fluorinated wurtzite ZnO(10-10) with 11.9 F per nm², surface Zn atom (bonded to O and 2 F, and to O of the adsorbate; 0.3 Å below the adsorbate-free surface's top heavy atom) beside intact adsorbed hexafluoroacetylacetone (enol), at a coverage of 0.75/nm²
functional: r2SCAN ΔSCF on r2SCAN+rVV10 geometries
remark: its lab check passed, but had no case like this; the surface is metastable, as it has a lower form; at best metastable, as a reacted form is lower; a bond of the surface opens
Zn 2p3/2 chemical shift referenced to the substrate's own Zn 2p3/2 line: 0.68 eV
Zn 2p3/2 CLS in the initial-state approximation, relative to the substrate peak: -0.11 eV
Zn 2p3/2 core-level shift from the substrate line (final-state part only): 0.79 eV